compound & functional & remark & lowest-barrier direction's hop activation energy [eV] \\
\hline
single V adatom on clean Si(100)-p(2×2) with buckled dimers & HSE06//r²SCAN+rVV10 & the same calculation in r2SCAN+rVV10 missed its lab check on barriers; the adatom is metastable, as it's lower once it enters or rearranges the surface; it lies within the top layers, so is no ordinary adatom; assumes that the spin changes freely along the path; functionals disagree on its spin & 0.528 \\